Computed values

## PtZr$_{2}$ [Immm, orthorhombic]
r²SCAN results
density: 10.48 g/cm³
mean distance to the nearest neighbour: 2.893 Å
lattice constant a: 3.369 Å
lattice constant b: 3.374 Å
lattice constant c: 10.52 Å
mean distance from the Pt site to its 12 nearest neighbours: 3.052 Å

## LiNaTe [P4/nmm, tetragonal]
LC-ωPBE results
calculated band gap: 7.70 eV

## Al$_{2}$HgZnSr [Cmcm, orthorhombic]
PET-OMAD-S (machine-learned potential) results
shear modulus (Hill average): 29.84 GPa
Young's modulus (Hill average): 76.50 GPa
highest zone-centre vibration of the computed cell: 259.8 cm⁻¹
energy of mixing from SrZn2Al2 and SrHg2Al2 in the I4/mmm structure: -6.274 meV/atom
Poisson's ratio (Hill average): 0.282
longitudinal speed of sound in a polycrystal: 3.937 km/s

## ZnNbTi [Imm2, orthorhombic]
HISS results
density of states within about 0.2 eV of the Fermi level: 0.349 states/eV per atom
mean Fermi velocity: 4.751 10⁵ m/s

## H2AlI5 [P1]
HSE06+D3 results
lowest optical phonon at the zone centre (negative if imaginary): 16.89 cm⁻¹

## GaInAu$_{2}$Se$_{2}$Te$_{2}$ [C2, monoclinic]
r²SCAN results
density: 7.090 g/cm³
mean distance to the nearest neighbour: 2.553 Å
lattice constant a: 8.803 Å
lattice constant b: 11.97 Å
lattice constant c: 6.192 Å
β of the conventional cell: 134.6 °

## TaLu$_{3}$O$_{7}$ [C222$_{1}$, orthorhombic]
SevenNet-l3i5 (machine-learned potential) results
volume: 12.9 Å³/atom

## platinum disulfide (PtS$_{2}$) [R$\bar{3}$m, rhombohedral], -2.4% equibiaxial strain in (0001)
MACE-MPA-0+D3(BJ) (machine-learned potential) results
energy relative to the unstrained cell: 13.15 meV/atom
mean in-plane stress, positive in tension: -4.320 GPa

## Sn$_{2}$Li$_{4}$Se$_{3}$STe$_{2}$ [P1, triclinic]
MACE-MPA-0+D3(BJ) (machine-learned potential) results
remark: without LO-TO splitting
highest zone-center phonon: 404 cm-1

## GaNiSb [R$\bar{3}$m, rhombohedral]
GGA-PBEsol results
remark: without LO-TO splitting
highest zone-center phonon: 210 cm-1

## PbSrO$_{2}$ [Pmmn, orthorhombic]
r2SCAN+rVV10 results
remark: doubtful
electron effective mass: 0.93 m_e

## AlInSrGe$_{2}$ [P3m1, trigonal]
WC results
formation energy: -0.35 eV/atom

## GaIn$_{2}$As$_{3}$ [P3m1, trigonal]
SCAN results
calculated band gap: 0.00 eV

## Sr$_{3}$Na$_{3}$AsSb$_{2}$ [P$\bar{6}$2m, hexagonal], under 6 GPa
vdW-DF2 results
lowest optical phonon at the zone centre (negative if imaginary): 96.72 cm⁻¹

## W2TaMo3 [P4mm]
GGA-PBEsol results
resistivity at 300 K: 4.9 μΩ cm

## Ta3P5 [Cmcm], +3% biaxial strain in the (010) plane, other dimensions held
GGA-PBEsol results
remark: doubtful: this method may have relaxed the cell to another structure than the given one
lowest optical phonon at the zone centre (negative if imaginary): 39.19 cm⁻¹